Simulation summary

At the DFT (r2SCAN) level, a chemically disordered alloy of NixPd1−xSi (x = 0.75) (Pnma) shows a mean nearest neighbour distances (Ni–Ni) of 2.72 Å, a mean nearest neighbour distances (Ni–Pd) of 2.74 Å, a mean nearest neighbour distances (Ni–Si) of 2.36 Å, a mean nearest neighbour distances (Pd–Pd) of 2.79 Å and a mean nearest neighbour distances (Pd–Si) of 2.46 Å.

According to r2SCAN+rVV10, a random alloy of SnTe0.733Sb0.267 (Fm-3m) has a mean nearest neighbour distances (Sn–Te) of 3.15 Å and a mean nearest neighbour distances (Sn–Sb) of 3.06 Å.

According to DFT (r2SCAN), a chemically disordered alloy of SrxBa1−xO2 (x = 0.629) (I4/mmm) has a mean nearest neighbour distances (Sr–O) of 2.68 Å and a mean nearest neighbour distances (Ba–O) of 2.76 Å.

At the DFT (r2SCAN) level, a chemically disordered alloy of (TaxRu1−x)2O5 (x = 0.9375) (C2/c) shows a mean nearest neighbour distances (Ta–O) of 2.00 Å and a mean nearest neighbour distances (Ru–O) of 1.96 Å.

According to DFT (r2SCAN), a chemically disordered alloy of CuxAg1−xGaS2 (x = 0.625) (I-42d) has a mean nearest neighbour distances (Cu–S) of 2.32 Å and a mean nearest neighbour distances (Ag–S) of 2.51 Å.

According to r2SCAN+rVV10, a chemically disordered alloy of AlxV1−xSb (x = 0.633) (F-43m) has a mean nearest neighbour distances (Al–Sb) of 2.67 Å and a mean nearest neighbour distances (V–Sb) of 2.68 Å.

According to r2SCAN+rVV10, a chemically disordered alloy of Zn(InxAl1−x)2Te4 (x = 0.75) (I-4) has a mean nearest neighbour distances (In–Te) of 2.80 Å and a mean nearest neighbour distances (Al–Te) of 2.64 Å.

At the r2SCAN+U level, a chemically disordered alloy of LaTixSc1−xO3 (x = 0.5) (Pnma) shows a mean nearest neighbour distances (Ti–O) of 2.06 Å and a mean nearest neighbour distances (Sc–O) of 2.10 Å.

According to r2SCAN+rVV10, a chemically disordered alloy of AgAl(Te1−xSx)2 (x = 0.896) (I-42d) has a mean nearest neighbour distances (Ag–Te) of 2.76 Å, a mean nearest neighbour distances (Ag–S) of 2.56 Å, a mean nearest neighbour distances (Al–Te) of 2.57 Å and a mean nearest neighbour distances (Al–S) of 2.26 Å.

At the DFT (r2SCAN) level, a chemically disordered alloy of RuxGe1−xO2 (x = 0.25) (P42/mnm) shows a mean nearest neighbour distances (Ru–O) of 1.96 Å and a mean nearest neighbour distances (Ge–O) of 1.90 Å.

At the DFT (r2SCAN) level, a chemically disordered alloy of CaAl3.6Ga0.4O7 (C2/c) shows a mean nearest neighbour distances (Al–O) of 1.76 Å and a mean nearest neighbour distances (Ga–O) of 1.84 Å.

At the DFT (r2SCAN) level, a random alloy of In0.75Al0.25N (P63mc) shows a mean nearest neighbour distances (In–N) of 2.16 Å and a mean nearest neighbour distances (Al–N) of 1.93 Å.

At the DFT (r2SCAN) level, a chemically disordered alloy of Cu3AsS3Se (I-42m) shows a mean nearest neighbour distances (Cu–S) of 2.28 Å, a mean nearest neighbour distances (Cu–Se) of 2.40 Å, a mean nearest neighbour distances (As–S) of 2.28 Å and a mean nearest neighbour distances (As–Se) of 2.40 Å.

According to DFT (r2SCAN), a chemically disordered alloy of ZrxGe1−xO2 (x = 0.925) (P21/c) has a mean nearest neighbour distances (Zr–O) of 2.17 Å and a mean nearest neighbour distances (Ge–O) of 2.11 Å.

At the r2SCAN+rVV10 level, a chemically disordered alloy of SnxHf1−xSe2 (x = 0.259) (P-3m1) shows a mean nearest neighbour distances (Sn–Se) of 2.71 Å and a mean nearest neighbour distances (Hf–Se) of 2.68 Å.

At the r2SCAN+rVV10 level, a chemically disordered alloy of GexMg1−xSe (x = 0.938) (Pnma) shows a mean nearest neighbour distances (Ge–Se) of 2.56 Å and a mean nearest neighbour distances (Mg–Se) of 2.60 Å.

At the r2SCAN+U level, a chemically disordered alloy of YxCa1−xTiO3 (x = 0.625) (Pnma) shows a mean nearest neighbour distances (Y–O) of 2.43 Å and a mean nearest neighbour distances (Ca–O) of 2.50 Å.

According to r2SCAN+rVV10, a random alloy of CdGeAs1.25P0.75 (I-42d) has a mean nearest neighbour distances (Cd–As) of 2.63 Å, a mean nearest neighbour distances (Cd–P) of 2.56 Å, a mean nearest neighbour distances (Ge–As) of 2.43 Å and a mean nearest neighbour distances (Ge–P) of 2.34 Å.

At the DFT (r2SCAN) level, a chemically disordered alloy of YxIn1−xTaO4 (x = 0.1) (P2/c) shows a mean nearest neighbour distances (Y–O) of 2.26 Å and a mean nearest neighbour distances (In–O) of 2.17 Å.

According to DFT (r2SCAN), a chemically disordered alloy of (YxSc1−x)2Si2O7 (x = 0.75) (C2/m) has a mean nearest neighbour distances (Y–O) of 2.27 Å and a mean nearest neighbour distances (Sc–O) of 2.15 Å.

At the r2SCAN+U level, a chemically disordered alloy of NixMg1−xWO4 (x = 0.25) (P2/c) shows a mean nearest neighbour distances (Ni–O) of 2.07 Å and a mean nearest neighbour distances (Mg–O) of 2.09 Å.

At the DFT (r2SCAN) level, a chemically disordered alloy of SrWxMo1−xO4 (x = 0.75) (I41/a) shows a mean nearest neighbour distances (W–O) of 1.79 Å and a mean nearest neighbour distances (Mo–O) of 1.77 Å.

According to DFT (r2SCAN), a chemically disordered alloy of AlxZr1−xB2 (x = 0.5) (P6/mmm) has a mean nearest neighbour distances (Al–B) of 2.47 Å and a mean nearest neighbour distances (Zr–B) of 2.51 Å.

At the DFT (r2SCAN) level, a chemically disordered alloy of AlRhO3 (R-3c) shows a mean nearest neighbour distances (Al–O) of 1.94 Å and a mean nearest neighbour distances (Rh–O) of 2.04 Å.